Computed values

According to r2SCAN+SOC, B replacing N (B(N)) (next to 3 Nb and 3 Zr) in hexagonal ordered Hf0.5Zr0.5NbN2 (P-6m2, #187) (1 in 16) has a density of states within about 0.4 eV of the Fermi level of 0.364 states/eV per atom.